Calculations on HfGeN₂ in #123 with SevenNet-0 (machine-learned potential) yield a lowest optical-branch frequency at the BZ center (negative for an imaginary mode) of -379.8 cm^-1. Calculations on GeSnO2 in P4mm with rev-vdW-DF2 yield a lowest optical-branch frequency at the BZ center (negative for an imaginary mode) of 70.28 cm^-1. Calculations on PbCaRu₂O₆ in #121 with SevenNet-0 (machine-learned potential) yield a lowest optical-branch frequency at the BZ center (negative for an imaginary mode) of -138.3 cm^-1. With PET-MAD-S 1.6 (machine-learned potential), we obtain for NbTi₃Si₂Ge₂ in #47 a lowest optical-branch frequency at the BZ center (negative for an imaginary mode) of 26.75 cm^-1.